Calculated properties

compound & symmetry & system & theory & remark & energy of substitution [eV] \\
\hline
Rb2TiF5 & P4/mmm & O substituting for F (2-fold site), 1 in 20 & SevenNet-l3i5 (machine-learned potential) & - & -0.38 \\
CuInSiTe₄ & I4̄ & copper-site zinc (ZnCu), 1/5 substitution & GAM & doubtful: it includes the strain energy of another functional's geometry & 0.07 \\
strontium vanadium oxide (SrV₂O₆) & C2/m & strontium-site silver (Ag_Sr), 1/6 substitution & r²SCAN+D3(BJ) & doubtful: it includes the strain energy of another functional's geometry & 7.52 \\
hafnium titanium carbide (Hf₇TiC₈) & R3̄m & hafnium-site tungsten (WHf) (site 2 of 4), 1/21 substitution & HSE & doubtful: it includes the strain energy of another functional's geometry & 1.94 \\
L12 GeNi₃ & - & germanium-site lead (PbGe), 1/8 substitution & r²SCAN & - & 2.04 \\
intermetallic Mg₃RhPd₂Ga₃ & P6̄2m & magnesium-site cadmium (CdMg), 1/9 substitution & HSE & - & 0.61 \\
indium gallium aluminum phosphide (InGaAl₂P₄) & Pmm2 & gallium-site ruthenium (RuGa), 1/4 substitution & r²SCAN+rVV10 & - & 2.16 \\
Rh3Ga5 & P-1 & Ge substituting for Ga (site 3 of 5), 1 in 20 & r²SCAN & - & 0.50 \\
barium nickel silicide (Ba₂NiSi₃) & P6̄2m & silicon-site antimony (SbSi) (site 1 of 2), 1/18 substitution & PET-MAD-S 1.6 (machine-learned potential) & - & -0.16 \\
intermetallic Ti₄Al₃ & Cmmm & aluminum-site silicon (SiAl), 1/12 substitution & AM05 & doubtful: it includes the strain energy of another functional's geometry & -0.79 \\
Pb₂SSe₅Sn₄ & P1 & selenium-site chlorine (ClSe) (site 3 of 5), 1/10 substitution & r²SCAN & - & -0.09 \\
intermetallic Ni₇Al & Fm3̄m & aluminum-site cadmium (CdAl), 1/4 substitution & BEEF-vdW & - & 2.36 \\